Computed values

When FeCoO2 (P4/mmm, #123) is calculated with MACE-MPA-0 (machine-learned potential) (remark: not the ground state), the elastic constant C44 is 82.88 GPa and the Poisson's ratio (Hill average) is 0.331.
When SnPt3S8 (P-3m1, #164) is calculated with PET-OMat-S+D3(BJ) (machine-learned potential), the elastic constant C44 is 30.93 GPa and the Poisson's ratio (Hill average) is 0.224.
When TaNbN (P4/nmm) is calculated with PET-OMat-S (machine-learned potential), the elastic constant C44 is 68.51 GPa.
When CdZn2TeSe2 (P3m1, #156) is calculated with Stillinger-Weber (force field), the elastic constant C44 is 28.59 GPa, the highest zone-centre vibration of the computed cell is 309.3 cm⁻¹ and the energy of mixing from CdZn2Se3 and CdZn2Te3 in the P3m1 structure is 2.091 meV/atom.